First-principles data

| Compound | Space group | Theory | Remark | Magnetic moment [μB/atom] |
|---|---|---|---|---|
| TiHf₂CsTe₂ | P4/mmm | r2SCAN+rVV10 | - | 0.00 |
| NaLaRuSi | P4/nmm | r2SCAN+rVV10 | - | 0.00 |
| Bi₃PdNi₂Y₃ | Pmm2 | r2SCAN+rVV10 | - | 0.00 |
| Rh₃PrGe₇ | P-42₁m | r2SCAN | 4f moments left out | 0.00 |
| rock-salt TiC | Fm-3m | r2SCAN | - | 0.00 |
| CaF2-type NiSi₂ | - | r2SCAN | - | 0.00 |
| Ga₂NiLa | Cmmm | PBEsol | - | 0.00 |
| ScPSe | P4/nmm | r2SCAN+rVV10 | - | 0.00 |